Calculated properties

We ran SevenNet-0 (machine-learned potential) on Zn2SnSiAs4 in Ama2 and found that its VRH shear modulus G is 13.95 GPa, its Young's modulus (Voigt–Reuss–Hill average) is 38.41 GPa, its polycrystalline Poisson's ratio ν (Hill average) is 0.377, its longitudinal wave velocity of the polycrystalline aggregate is 3.800 km s⁻¹, its shear sound speed (polycrystalline) is 1.689 km s⁻¹ and its ΘD (elastic) is 195.3 K.
We ran MACE-MPA-0 (machine-learned potential) on Pb2Ag2Bi2Se3S3 in Pm and found that its VRH shear modulus G is 10.95 GPa, its Young's modulus (Voigt–Reuss–Hill average) is 28.88 GPa, its polycrystalline Poisson's ratio ν (Hill average) is 0.319, its longitudinal wave velocity of the polycrystalline aggregate is 2.431 km s⁻¹, its shear sound speed (polycrystalline) is 1.255 km s⁻¹ and its ΘD (elastic) is 138.6 K.